DFT results

Within PBE+D3(BJ), Ge_In (site 1 of 4) in ordered InSe0.75S0.25 (P3m1) (1 out of 16) (remark: doubtful: the moment doesn't fit the electron count, so bands are partly filled on this k-mesh) is found to have a cell spin magnetic moment of 0.667 μ_B and a maximum local spin moment of 0.089 μ_B.
A neutral vanadium-on-Mo antisite defect in VMoN2 (P6_3/mmc) (relative to the pure elements, supercell of 32 atoms) was studied in PET-OMat-S (machine-learned potential), where its E_form equals -1.16 eV.
Within r2SCAN, the (101) KNi2Se2 surface (I4/mmm) (slab thickness = 7.4 Å) is found to have an average nearest-neighbor distance of 2.484 angstrom, a film thickness measured between the outermost atomic centers of 6.253 angstrom and a shortest nearest-neighbor distance of 2.240 angstrom.
Within PBEsol, the (101) YB2C2 surface (P4/mbm) (slab thickness = 8.8 Å) is found to have a specific surface energy of 2.13 J/m^2.
Within PBE, S_C (site 3 of 3) in Hf2CN (C2) (1 out of 9) (remark: doubtful) is found to have a substitution energy E_sub of 0.90 eV.
The (100) surface of InGaP2 (Pmn21) (6.0 Å film) was studied in HSE06@PBE, where its computed band-gap energy equals 1.17 eV. When InGaP2 (phase not stated) is measured, the band gap is 1.83 eV (p-type).
Within optB88-vdW, a 2D sheet of Ti2CO2 (I-4m2) (3 ML) is found to have an energy of cleavage of 0.56 J/m^2.
Within PBE0, the (11-20) InScZnO4 surface (R3m) (slab thickness = 8.5 Å) is found to have a computed band-gap energy of 4.19 eV.
Within HSE06, a 2D sheet of ordered W0.5Mo0.5O2 is found to have a computed band-gap energy of 1.76 eV.
Within RPBE, the (110) face of BN (boron nitride) (F-43m) (slab thickness = 8.9 Å) is found to have an electron affinity χ of 4.18 eV. When BN (cubic, F-43m) is measured, the electron affinity is -0.3 eV.
Within LDA, HgTe (mercury(II) telluride) (F-43m) is found to have a bulk modulus B of 47 GPa. When it is measured, the bulk modulus is 47.59 GPa.
Within PET-OMat-S (machine-learned potential), the (11-20) GaBAs2 surface (P3m1) (slab thickness = 9.3 Å) is found to have a specific surface energy of 0.27 J/m^2.